Calculated properties

Within hybrid DFT (HSE06), hexagonal TiSiC₂ (P6₃mc, hexagonal) is found to have a theoretical smallest direct gap of 1.714 eV.